Calculated properties

With r²SCAN, we obtain for Hf2ZrTi6CN2 in Cm an average distance d_avg from Zr to the 2 nearest atoms of 2.342 Å and an average distance d_avg from Hf to the 2 nearest atoms of 2.305 Å.